With PBE0, we obtain for ordered Si0.375Ge0.625 (Amm2, No. 38) (remark: doubtful: it includes the strain energy of another functional's geometry) a ΔH_mix from the I4/mmm end members Si and Ge of 33.50 meV per atom.